Computed values

compound  space group  functional  Debye temperature (elastic) [K]
Al4GaAs5  Imm2  GFN1-xTB (tight binding)  309.5